Q: What does RPBE//rev-vdW-DF2 give for Al(C₂H₅)₃ on Al/Rh-terminated RhAl(110) in the presence of preadsorbed CH₂CHCH₂ (3.0 × 10¹⁴ cm⁻²) (surface cell area 1.01 nm²) (remark: the same calculation in rev-vdW-DF2 missed its lab check on clean surfaces; it may split as it lands)?
A: The adsorption energy E_ads (negative = bound) is 0.92 eV and the shift in adsorption energy vs. the clean surface (positive if weaker) is 1.08 eV.

Task: estimate the r²SCAN result for a hydrogen–aluminum defect pair (Hᵢ–Al_Zn) in cubic zinc sulfide (charge 0, C3v symmetry, local vibrational mode: the 2nd highest of 5, a bend or wag of H across its bond to Al, 2-fold degenerate).
Answer: fraction of the mode's kinetic energy localized on the defect's H atom 0.97